PBEsol gives the (101) surface plane of NiPt₂Y₃ (P4/mmm, tetragonal) (slab thickness = 13.0 Å) a work function of 3.6 eV.
r2SCAN predicts that the (112̄0) surface plane of TiCrSiN (R3m, rhombohedral) (slab thickness = 5.8 Å) has a work function of 3.5 eV.
r2SCAN gives the (110) surface plane of RuWTi₂ (P4/mmm, tetragonal) (slab thickness = 8.7 Å) a work function of 4.6 eV.
PBEsol predicts that the (112̄0) surface plane of ordered W₀.₅Mo₀.₅Ge (P6̄m2, hexagonal) (slab thickness = 11.1 Å) has a work function of 4.5 eV.
BLYP predicts that the (100) surface plane of FeMnCaSi₂ (I4̄m2, tetragonal) (slab thickness = 7.7 Å) has a work function of 3.1 eV.
r²SCAN+D3(BJ) predicts that the (010) surface of Mg5Rh6Sn (Cmmm) (6.6 Å film) has a work function of 4.4 eV.
r2SCAN predicts that the (001) surface of NbW (P4/nmm) (12.9 Å film) has a work function of 3.9 eV.
optB88-vdW gives the (010) surface plane of RuTaTi₄ (C2/m, monoclinic) (slab thickness = 4.5 Å) a work function of 3.9 eV.
r²SCAN+SOC gives the (100) surface plane of LaSrSi₃ (Cmcm, orthorhombic) (slab thickness = 9.0 Å) a work function of 3.5 eV.
r2SCAN predicts that the (100) surface plane of Ga₂Ti₂Mg (P4/mbm, tetragonal) (slab thickness = 10.4 Å) has a work function of 3.8 eV.
HISS gives a slab model of the (101) surface of PdTi₂ (t ≈ 12 Å, outermost Ti atoms replaced with Mg) a work function of 3.3 eV.
PBEsol gives the (001) surface of Sc4FeTe (C2/c) (10.1 Å film) a work function of 3.2 eV.
r²SCAN+SOC predicts that the (010) surface of Hf3PTe3 (P21/m) (3.8 Å film) has a work function of 4.2 eV.
WC predicts that the (100) surface of NaAlSi (P4/nmm) (12.3 Å film) has a work function of 3.4 eV.
PBEsol predicts that the (100) surface of ScAlGe (P4/nmm) (7.7 Å film) has a work function of 3.9 eV.
r2SCAN predicts that the (100) surface plane of PdSrSi₃ (I4mm, tetragonal) (slab thickness = 4.3 Å) has a work function of 3.8 eV.